Computed values

1T-titanium disulfide, +3.38% shear strain between [11-20] and [1-100]
functional: DFT (LDA)
density of states within about 0.2 eV of the Fermi energy: 0.232 states/eV per atom
avg. Fermi velocity v$_F$: 3.838 10⁵ m/s
strain energy per atom: 3.975 meV/atom
σ$_{shear}$: 2.160 GPa

Cu5SbTe2 (I4/mmm)
functional: r²SCAN+rVV10
density of states within about 0.2 eV of the Fermi energy: 0.344 states/eV per atom
Voigt–Reuss–Hill shear modulus: 21.76 GPa
isotropic Young's modulus in the Voigt–Reuss–Hill (VRH) scheme: 56.36 GPa
elastic constant C$_{11}$: 95.22 GPa
elastic constant C$_{12}$: 41.36 GPa
elastic constant C$_{13}$: 30.21 GPa

Zn$_2$Ag$_4$La (I4/mmm, No. 139), on the lattice of LaAg4Al2
functional: DFT-PBEsol
density of states within about 0.2 eV of the Fermi energy: 0.475 states/eV per atom

D022 Ni$_3$V (I4/mmm, No. 139), -0.75% biaxial strain in the (001) plane
functional: DFT-HSE06
density of states within about 0.2 eV of the Fermi energy: 0.357 states/eV per atom
avg. Fermi velocity v$_F$: 4.569 10⁵ m/s
strain energy per atom: 1.342 meV/atom
average in-plane stress (σ$_{xx}$ + σ$_{yy}$)/2 (tensile > 0): -2.741 GPa

Al$_2$AgRu$_3$Ti$_2$ (I$\bar{4}$m2, No. 119)
functional: AM05
density of states within about 0.2 eV of the Fermi energy: 0.409 states/eV per atom

SnAu$_5$ (R32, No. 155), +1.5% uniaxial strain along [0001], other dimensions held
functional: TASK
density of states within about 0.2 eV of the Fermi energy: 0.252 states/eV per atom

MoVNb$_2$ (F$\bar{4}$3m, No. 216)
functional: DFT (LDA)
density of states within about 0.2 eV of the Fermi energy: 1.110 states/eV per atom
avg. Fermi velocity v$_F$: 5.206 10⁵ m/s

L12 NiPt$_3$, +4.5% shear strain between [110] and [001]
functional: DFT-PBEsol
density of states within about 0.2 eV of the Fermi energy: 1.559 states/eV per atom
avg. Fermi velocity v$_F$: 2.946 10⁵ m/s
spin polarization near E$_F$: -43.34 %
maximum site-projected spin moment: 0.716 μB
σ$_{shear}$: 5.423 GPa